First-principles data

* Ga2AlInAs2Sb2 (Pm), 1 + 1 superlattice: DFT-PBEsol average distance from Al to its 4 nearest neighbors 2.563 Å, average distance from In to its 4 nearest neighbors 2.675 Å
* Zr2S2SeTe (P3m1): PBE+D3(BJ) cell volume per atom 24.5 Å³ per atom
* PbSiGe2 (P3m1): DFT-PBEsol density 6.071 g/cm^3, average nearest-neighbour interatomic distance 2.491 Å, lattice constant a 4.168 Å, unit-cell edge length c 6.918 Å, average distance from Pb to its 4 nearest neighbors 2.640 Å
* Cu2ScAlO4 (P-3m1), 1 + 1 superlattice: PW91 calculated E_g 1.96 eV
* FeNiSeTe (P3m1), 1 + 1 superlattice: RPBE (remark: doubtful: it includes the strain energy of another functional's geometry) formation energy per atom 0.00 eV atom⁻¹
* W3Re (P42/mmc): MACE-MPA-0 (machine-learned potential) G_H 95.97 GPa, E_VRH 262.3 GPa, second-order elastic constant C11 487.6 GPa, second-order elastic constant C12 202.8 GPa, second-order elastic constant C13 246.4 GPa, second-order elastic constant C33 610.9 GPa
* PtPdTe2Se2 (Pm): DFT (r2SCAN) (remark: doubtful: it includes the strain energy of another functional's geometry) formation energy per atom -0.36 eV atom⁻¹
* Bi2Se2Te, freestanding sheet, two layers, turned 180°, Se over Te: vdW-DF-cx calculated E_g 0.79 eV
* Ga3SbAs2 (P3m1): PET-OMAD-S (machine-learned potential) cell volume per atom 24.6 Å³ per atom
* NiAuMg2 (P4/mmm): DFT-PBEsol (remark: doubtful: it includes the strain energy of another functional's geometry) formation energy per atom -0.33 eV atom⁻¹
* AlInGaSb3 (Pmn21), 2 + 2 superlattice: MACE-MPA-0 (machine-learned potential) Debye temperature Θ_D from the average sound velocity 220.0 K
* HfZrS2SeTe (Pm), 2 + 2 superlattice: r²SCAN+D3(BJ) cell volume per atom 25.5 Å³ per atom
* BaSrMoWO6 (P4/mmm), 2 + 2 superlattice: DFT-PBEsol formation energy per atom -2.51 eV atom⁻¹
* TaNbMo2As4 (Pm), 1 + 1 superlattice: PET-MAD-S 1.6 (machine-learned potential) bulk modulus K 140 GPa
* tungsten disulfide, freestanding sheet: DFT (LDA) (remark: doubtful: it includes the strain energy of another functional's geometry) formation energy per atom -0.98 eV atom⁻¹
* bismuth sulfide, freestanding sheet: r²SCAN+D3(BJ) lattice constant a 4.005 Å, average nearest-neighbour interatomic distance 2.773 Å, geometric thickness (center to center of the outermost atoms) 6.619 Å
* HfZrCo4 (F-43m), 1 + 1 superlattice: DFT-PBEsol formation energy per atom -0.39 eV atom⁻¹
* magnesium metastannate (R3m): DFT-PBEsol formation energy per atom -2.02 eV atom⁻¹
* WSiGe (Cmmm), 1 + 1 superlattice: DFT (LDA) bulk modulus K 219 GPa
* vanadium diselenide (P-3m1): r²SCAN+rVV10 (remark: not the ground state) total magnetic moment per atom 0.34 μ_B/atom
* Ga2SeS, sheet, two layers, parallel, S over Se: PBEsol+D3 (remark: doubtful) CBM depth below vacuum 3.49 eV
* ε-dititanium nitride: PW91 DOS near E_F (about ±0.4 eV) 0.528 states/eV per atom
* La2Pt4AlGeSi2 (P21/m), 2 + 2 superlattice: MACE-MPA-0 (machine-learned potential) bulk modulus K 113 GPa
* MnFeC2O6 (R-3), 1 + 1 superlattice: hybrid DFT (HSE06) (remark: not the ground state) maximum atom-resolved spin moment 4.617 Bohr magnetons
* InGaTe2, freestanding sheet, two layers, parallel, Te over a hollow: PBE+D3(BJ) (remark: doubtful) IP 4.81 eV
* Co2PdPtNi2 (P3m1), 1 + 1 superlattice: EAM (force field) cell volume per atom 12.4 Å³ per atom
* Pd2NiPtGe4 (Pm), 1 + 1 superlattice: DFT-PBE DOS near E_F (about ±0.4 eV) 0.296 states/eV per atom
* lead chloride (P42/mnm): LDA (VWN) electron effective mass m* 0.60 m_0
* GeSiO4 (I41md): DFT-PBEsol lattice constant a 6.096 Å, unit-cell edge length c 5.576 Å, density 5.280 g/cm^3, average nearest-neighbour interatomic distance 1.791 Å, average distance from Ge to its 6 nearest neighbors 1.877 Å
* In2GaSb3 (I-4m2): DFT (LDA) cell volume per atom 31.3 Å³ per atom
* KTlPb2I6 (Amm2), 1 + 1 superlattice: DFT (LDA) cell volume per atom 38.3 Å³ per atom
* NbWRe2P4 (Pmm2), 1 + 1 superlattice: DFT-PBEsol cell volume per atom 14.3 Å³ per atom